- intermetallic Ac₃RhIr₂Sn₃ (P6̄2m), element: Ir: r2SCAN meta-GGA avg. screening shift (Ir 4f7/2) 0.22 eV